Calculated properties

Na incorporated on the Ti sublattice in rutile (titania) was studied in r²SCAN, where its Bader charge of the Na atom (defect charge -1) equals 0.87 e. Within DD-RSH-CAM, Sb incorporated on the Cd sublattice in zinc-blende cadmium telluride in F-43m is found to have a distance from the Sb atom to its nearest neighbour, Te (charge +2) of 2.85 Å, a displacement of the Sb atom from the lattice site (charge +2) of 0.05 Å, a distance from the Sb atom to its nearest neighbour, Te (charge +1) of 2.88 Å, a displacement of the Sb atom from the lattice site (charge +1) of 0.21 Å, a distance from the Sb atom to its nearest neighbour, Te (charge 0) of 2.87 Å and a displacement of the Sb atom from the lattice site (charge 0) of 1.04 Å. a C vacancy near the interface of SiO₂ on the polar faces of 4H-SiC (model 3) (3.2 Å into 4H-SiC from interface 2 (C face, (000-1), 4H-SiC/SiO₂), site bonded to 4 Si) was studied in HSE (remark: one site in one model; includes a wider rearrangement of the stack; involves a charge that breaks a bond of the interface's own; this method missed its lab check), where its transition level above valence band of 4H-SiC (+2/0) equals 1.22 eV, its transition level below conduction band of 4H-SiC (+2/0) equals 1.92 eV, its transition level above valence band of amorphous SiO2 (+2/0) equals 3.90 eV and its transition level below conduction band of amorphous SiO2 (+2/0) equals 3.57 eV. H in an interstitial position neighboring a Si-on-C antisite in 4H-silicon carbide (C k-site, spin moment 0 μB at q = +1, 1 μB at q = 0, not the ground-state structure at q = 0 but a metastable one) was studied in r²SCAN (remark: one charge is never the lowest (negative U); from an extrapolated curve; such barriers missed their lab check, and real ones can be far lower), where its classical capture barrier from the configuration-coordinate curves (electron capture at charge +1) equals 0.06 eV. Au incorporated on the Sn sublattice in tetragonal rutile stannic oxide (charge 0, spin 1/2, about C2h symmetry, nucleus: Sn with 6 O at 2.05 to 2.07 Å, 5.73 Å from the atom with the most spin, mean of 4 alike) was studied in HSE (remark: the isotropic part lacks core polarization), where its isotropic ¹¹⁹Sn hyperfine coupling a equals 6.85 MHz and its axial ¹¹⁹Sn hyperfine coupling b (A∥ = a + 2b) equals 0.21 MHz. Within HISS, Au incorporated on the Zn sublattice in sphalerite (zinc(II) sulfide) (total spin moment of 1 μB in the 0 charge state and 0 μB in the -1 charge state) (remark: from an extrapolated curve; such barriers missed their lab check, and real ones can be far lower) is found to have a classical capture barrier from the configuration-coordinate curves (hole capture at charge -1) of 0.76 eV. Sc at the coincidence-site-lattice interface Cu(111)/bcc Ta(110) (solute on the most compressed Cu position, 1 solute per 0.78 nm² of interface area, 14:10 surface unit-cell matching, 10.2° relative rotation, Ta strains 3.1% and -2.7%) was studied in r²SCAN (remark: not checked against measurements; an idealized interface, with no sites tried inside the Ta), where its segregation energy from a substitutional site in bulk Cu (negative if bound) equals 0.11 eV. Within r²SCAN on r²SCAN+rVV10 geometries, an F atom (bonded to 2 La of the surface) of reacted ClF3 (split into ClF (on La) and 2 × F (on La)) on clean (0001) surface of hexagonal La₂O₃ (θ = 0.83 nm⁻²) (remark: other products may be lower) is found to have a Bader charge of F (ground state) of -0.72 e.